First-principles data

We ran PET-MAD, on structures that it relaxed and DFT didn't on the η-carbide-type Ti4Ni2O(100) surface (remark: on the TiO side of (100), next to Ti) and found that its MLIP activation barrier E_a for dissociation of adsorbed CO at MLIP-optimized geometries is 0.42 eV and its MLIP energy of adjacent coadsorbed CO fragments (MLIP-relaxed structures) is -5.67 eV.

We ran PET-MAD, on structures that it relaxed and DFT didn't on the YNiGa(101) surface (No. 62) (remark: on (101), C next to Ga, Ni and Y, O to Ni and Y) and found that its MLIP activation barrier E_a for dissociation of adsorbed CO at MLIP-optimized geometries is 1.19 eV, its E_TS for CO dissociation (relaxed and evaluated with an ML potential) is -1.04 eV and its MLIP energy of adjacent coadsorbed CO fragments (MLIP-relaxed structures) is -2.63 eV.